Compound, Space group, System, Method, Remark, Formation energy [eV]
In4AlP2As3, Imm2, "neutral In-on-As antisite (site 3 of 3), 30-atom cell, from the pure elements", r²SCAN+D3(BJ), -, 3.21
MgNi4Al8, C2/m, "neutral Ni-on-Al antisite (10-fold site), 26-atom cell, from the pure elements", HSE, doubtful: it includes the strain energy of another functional's geometry, -0.36
rhombohedral NaBa3SbO6, "R-3c, #167", "neutral point defect v_Ba, 44-atom cell, from the pure elements", optPBE-vdW, doubtful: it includes the strain energy of another functional's geometry, 8.38
WSe2, P-6m2, "neutral W vacancy (site 2 of 3), 36-atom cell, Se-rich", GGA-PBEsol, doubtful: it includes the strain energy of another functional's geometry, 3.23
CoAl3, P-3m1, "neutral Al vacancy (3-fold site), 36-atom cell, Al-rich", HSE, doubtful: it includes the strain energy of another functional's geometry, 0.76
orthorhombic Zr4PN2, "Cmcm, #63", "neutral point defect B_i, 28-atom cell, from the pure elements", BEEF-vdW, doubtful: it includes the strain energy of another functional's geometry, 1.12
tetragonal Ni8Cu, "I4/mmm, #139", "neutral point defect v_Ni (next to 1 Cu and 11 Ni), 27-atom cell, Ni-rich", GGA-PBEsol, -, 1.67
tetragonal Co4Ni3Ag, "P-4m2, #115", "neutral point defect v_Co (site 1 of 3), 32-atom cell, from the pure elements", GGA-PBEsol, -, 1.99
rhombohedral Mg2Ti3AlS8, "R-3m, #166", "neutral point defect v_Ti, 28-atom cell, from the pure elements", r²SCAN+D3(BJ), doubtful: it includes the strain energy of another functional's geometry, 4.35
rhombohedral CeC3O6H3, "R3m, #160", "neutral point defect Li_i, 26-atom cell, from the pure elements", GGA-PBEsol, -, -0.09
tetragonal Mn6GeSi, "P4/mmm, #123", "neutral point defect v_Mn (next to 4 Ge and 8 Mn), 32-atom cell, from the pure elements", PET-OMat-S (machine-learned potential), -, 1.49
monoclinic Cd3In2GeO8, "Cm, #8", "neutral point defect Li_i, 28-atom cell, from the pure elements", HSE, doubtful: it includes the strain energy of another functional's geometry, -0.81
Sr3CaAl8, P3m1, "neutral Sr vacancy (next to 12 Al and 4 Sr), 36-atom cell, from the pure elements", PET-OMAD-S (machine-learned potential), -, 1.78
trigonal HgZn2SeTe2, "P3m1, #156", "neutral point defect Cu_i, 36-atom cell, from the pure elements", vdW-DF-cx, doubtful: it includes the strain energy of another functional's geometry, 1.74
rhombohedral MgSc4RuGa2, "R-3m, #166", "neutral point defect Ga_Ru, 32-atom cell, from the pure elements", r²SCAN+rVV10, -, -0.35
hexagonal Mg3Y3AgCuZn, "P-6, #174", "neutral point defect Mg_Y, 27-atom cell, from the pure elements", LDA, doubtful: it includes the strain energy of another functional's geometry, 0.77
rhombohedral Mg3Zn5O8, "R3m, #160", "neutral point defect v_Zn (site 2 of 5), 48-atom cell, from the pure elements", optB86b-vdW, doubtful: it includes the strain energy of another functional's geometry, 5.78
Mg5CuZn4, P4/mmm, "neutral Mg vacancy (site 3 of 3), 40-atom cell, from the pure elements", GGA-PBEsol, -, 0.75
Mn2PAs, Pmn21, "neutral As vacancy, 32-atom cell, from the pure elements", GGA-PBEsol, -, 3.01
tetragonal SrAg2Si2, "I4/mmm, #139", "neutral point defect Ag_Si, 25-atom cell, from the pure elements", r²SCAN, -, 0.67
trigonal In5AlN3P3, "P3m1, #156", "neutral point defect In_P (site 3 of 3), 36-atom cell, from the pure elements", HSE, doubtful: it includes the strain energy of another functional's geometry, 4.16
LaYPd5Ga2, P4/mmm, "neutral La-on-Y antisite, 36-atom cell, from the pure elements", HSE, doubtful: it includes the strain energy of another functional's geometry, 0.02
tetragonal Ti2Sn, "I4/mmm, #139", "neutral point defect O_i, 27-atom cell, Sn-rich", GGA-PBEsol, -, -4.59
monoclinic In2Ga2SnO8, "C2/m, #12", "neutral point defect v_O (next to 3 Ga and 1 In), 39-atom cell, from the pure elements", HSE, doubtful: the cell isn't fully relaxed, 3.59
hexagonal SrNb6Sn6, "P6/mmm, #191", "neutral point defect v_Nb, 26-atom cell, from the pure elements", LDA, doubtful: it includes the strain energy of another functional's geometry, 2.40
rhombohedral Mg2YPd4Zn, "R-3m, #166", "neutral point defect Y_Mg, 32-atom cell, from the pure elements", AM05, doubtful: it includes the strain energy of another functional's geometry, -0.41
rhombohedral Sc2TeS, "R3m, #160", "neutral point defect v_S, 28-atom cell, from the pure elements", SevenNet-l3i5 (machine-learned potential), -, 4.30
tetragonal TiV2MoO10, "P4, #75", "neutral point defect F_i, 28-atom cell, from the pure elements", r²SCAN, -, -0.53
tetragonal SrLaRu2Si2, "P4mm, #99", "neutral point defect v_La, 24-atom cell, from the pure elements", SG4, -, 3.02
CaRh2, Fd-3m, "neutral Ca vacancy, 24-atom cell, Ca-rich", r²SCAN, -, 3.50
rhombohedral Sn3P4, "R-3m, #166", "neutral point defect v_Sn (6-fold site), 28-atom cell, Sn-rich", HSE, doubtful: it includes the strain energy of another functional's geometry, 2.80
tetragonal PtPdSi, "P4/nmm, #129", "neutral point defect Pt_Pd, 24-atom cell, from the pure elements", GGA-PBEsol, -, 0.19